Computed values

Calculations on TaMnTe₄ [#164] with r²SCAN+rVV10 yield an electrons per atom (filled shells, Te 5p) of 4.3 and a band centre from the Fermi level (filled shells, Te 5p) of -3.19 eV.
Calculations on Sc4NiB14 [P4/mnc] with r2SCAN yield an electrons per atom (filled shells, Sc 3d) of 1.7, a band centre from the Fermi level (filled shells, Sc 3d) of -3.22 eV, an electrons per atom (filled shells, Ni 3d) of 8.7, a band centre from the Fermi level (filled shells, Ni 3d) of -3.27 eV, an electrons per atom (filled shells, B 2p) of 2.6 and a band centre from the Fermi level (filled shells, B 2p) of -5.10 eV.
With r2SCAN, we obtain for Ba₂PO₃N [#62] an electrons per atom (filled shells, N 2p) of 4.6 and a band centre from the valence band top (filled shells, N 2p) of -1.32 eV.
Calculations on β-ZnPrPO [#166] with r2SCAN yield an electrons per atom (filled shells, Pr 5d) of 1.5, a band centre from the valence band top (filled shells, Pr 5d) of -4.15 eV, an electrons per atom (filled shells, Zn 3d) of 10, a band centre from the valence band top (filled shells, Zn 3d) of -7.21 eV, an electrons per atom (filled shells, P 3p) of 4.5 and a band centre from the valence band top (filled shells, P 3p) of -2.70 eV.